Computed values

optB88-vdW run on Cu2WS2Se2 (Cmm2), sheet, 1 layer (remark: doubtful) finished: electron effective mass = 1.18 m_e
revPBE+D3(BJ) run on ordered Cd0.25Zn0.75O (Pm) finished: electron effective mass = 0.10 m_e
PBE run on Li2HfWO6 (R3) (remark: doubtful) finished: electron effective mass = 1.26 m_e
PBE run on Sn2GeSeTe2 (P3m1) finished: electron effective mass = 0.37 m_e
GLLB-SC run on Cd3HgZnSe5 (Cm) finished: electron effective mass = 0.07 m_e
PBE run on Mg2Cd6S3Se5 (Cm) finished: electron effective mass = 0.11 m_e
PBEsol run on Cs4NaLiGa2Cl12 (R3m) finished: electron effective mass = 0.75 m_e
r2SCAN run on Pb2Sb3AsO12 (P312) finished: electron effective mass = 0.42 m_e
PBE run on Mg5CdSSe2Te3 (Cm) finished: electron effective mass = 0.20 m_e
PBE run on SnBiSbTe4 (R3m) (remark: doubtful: the gap is so narrow that the bands may be inverted) finished: electron effective mass = 0.10 m_e
LDA run on ScGe2SbSe5 (P3m1), sheet, 1 layer finished: electron effective mass = 0.40 m_e
PBE+D3(BJ) run on ordered In0.5Ga0.5Se (P-3m1) finished: electron effective mass = 0.08 m_e